DFT results

* indium zinc oxide (amorphous, 1 In per 1 Zn), O atom (of a hydroxyl; neighbours In at 2.16 Å (which has 6 O), In at 2.18 Å (5 O); H at 0.986 Å; 0.99 Å from the defect) at interstitial H (charge -1; as a hydroxyl; nearest metals In at 2.6 Å, In at 2.6 Å, Zn at 2.7 Å, In at 2.7 Å and In at 2.9 Å): HSE06 ΔSCF on r2SCAN geometries (remark: a learned potential made the glass; it may ionize in a larger cell; metals trap two of the electrons, and in HSE06 such forms are almost never as stable as charge +1; without the cell's charged background, about 0.2 eV higher per unit of positive charge) XPS chemical shift ΔE<sub>b</sub> of the O 1s level relative to its mean in the defect-free film 0.80 eV
* rupture of the silicon–oxygen bond of the low-k organosilicate model compound Si(CH<sub>3</sub>)(OH)<sub>2</sub>-OSiH<sub>3</sub> by the F⁻ anion in an aqueous medium, 3 extra explicit H2O, [etchant] = 1 M, associative pathway: ωB97M-V/SMD//B3LYP-D4 (remark: this method missed its lab check; the change with temperature is unreliable) largest free energy barrier at 80 °C measured from the reactants or any preceding minimum 75.9 kJ mol⁻¹, log10 of the per-bond transition state theory rate in s⁻¹ at 80 °C in 1 M etchant 1.6
* amorphous Ga<sub>2</sub>O<sub>3</sub> (a-Ga<sub>2</sub>O<sub>3</sub>), O atom (bonded to 3 Ga; 3.24 Å from the defect) at an O vacancy (charge 0; the missing O was bonded to 3 Ga; nearest metals Ga at 1.5 Å, Ga at 1.7 Å, Ga at 2.2 Å, Ga at 3.3 Å and Ga at 3.5 Å): LAK on r2SCAN geometries (remark: such values missed their lab check; a learned potential made the glass) C_Q (e²qQ/h) of ¹⁷O 6.23 MHz
* the gas-phase reaction Sr(Me-amd)2 + H2O → Sr(OH)(Me-amd) + HMe-amd, Me-amd: N,N'-dimethylacetamidinato: r2SCAN-D4//PBE0-D3(BJ) (remark: not checked against measurements; the saddle lies below the separated products; the reactants first form a complex; the barrier from the reactants' complex may be much higher) Δ‡H (one step, 298 K, from separated reactants) -80.9 kJ mol⁻¹
* O in place of one Si atom 1.4 Å below the Si-terminated NiSi2(111) surface, O relaxes off the site: RPBE on rescaled rev-vdW-DF2 geometries (remark: the same calculation in rev-vdW-DF2 missed its lab check on pure metals; metastable, as the impurity lies lower away from the site) formation energy of substitutional O on the Si site relative to H<sub>2</sub>O(g) − H<sub>2</sub>(g) and Si(s) 1.99 eV, seg. energy (ref. like site at depth 4.6 Å, negative favors this site) 0.05 eV
* polar orthorhombic (Pca21) Hf0.5Zr0.5O2 with uncompensated vacancies on 1.56% of the O sites, (001) film at 0% biaxial strain, one quasi-random Hf16Zr16O63 cell, single domain, axis 1 the long one and 3 along the polarization as counted from fluorite: DFT (PBEsol) (remark: not checked against measurements) e33 -1.61 C/m2, e31 -1.44 C/m2, e32 -1.56 C/m2, e15 -0.22 C/m2, e24 0.72 C/m2
* isolated slab of 2 cation layers cleaved from bulk rutile TiO<sub>2</sub> (P42/mnm) along the (100) plane, bare surfaces: r2SCAN+rVV10 (remark: not checked against measurements; the film left that phase as it relaxed, and what it became depends on the search; the k-mesh can miss a band edge) average ionization potential of the two surfaces 9.06 eV, E<sub>ea</sub> averaged over the two sides 5.09 eV, computed E<sub>gap</sub> (counting any surface states) 3.97 eV
* the aqueous equilibrium [Ru(H2O)6]³⁺ + C3H4N2 ⇌ [Ru(C3H4N2)(H2O)5]³⁺ + H2O, ligand, in any protonation state: imidazole: PBE0-D3(BJ)/SMD//B3LYP-D4 with 12 explicit outer waters (remark: the same calculation in ωB97M-V/SMD missed its lab check; the method's mean absolute error on like measurements is 2.2 log units) common logarithm of the equilibrium binding constant at 25 °C 7.8
* reaction Al(CH3CH(CH2)CH3)2(CH2CHCH2)* → Al(CH3CH(CH2)CH3)(CH2CHCH2)* + CH3CH(CH2)CH3* on Al/Co-terminated CoAl(110): harmonic transition-state theory on optB88-vdW//rev-vdW-DF2 (remark: the same calculation in rev-vdW-DF2 missed its lab check on barriers) log10 of the site-normalized backward rate constant in s⁻¹ at unit coverages, 300 °C 6.6, log10 of the reactive uptake coefficient per gas-surface collision at T = 300 °C 0.0
* clean Ru(0001) surface, tetrakis(dimethylamido)hafnium adsorbed on a full inhibitor layer of methanethiol (bound by MeSH → CH3S* + ½ H2; 6.3 per nm²), 1.57 nm² periodic slab, gas held at 10 Pa: transition-state theory on rev-vdW-DF2//r2SCAN+rVV10 (remark: not checked against measurements; with estimated vibrations) log₁₀ of the equilibrium fractional surface coverage of the undissociated molecule at 250 °C, reactions excluded -10.5
* reaction Mo(PhEt)2* + O* → Mo(PhEt)* + cyclo[C(CH2CH3)CHCH(O)CHCHCH]* on Mo(111), PhEt: ethylbenzene: rev-vdW-DF2 (remark: this method missed its lab check; only an estimate, as no saddle converged; the top lies below the separated reactants or products) barrier height from the separately adsorbed reactants -0.01 eV
* gas-phase dissociation MgMe(NH2)⁻ → MgMe + NH2⁻: ωB97M-V//ωB97X-D3(BJ) (remark: not checked against measurements; the ion is at best metastable) 0 K dissociation energy 2.99 eV